In2Ag in C2/m, No. 12 by LDA -> heat of formation 0.03 eV/atom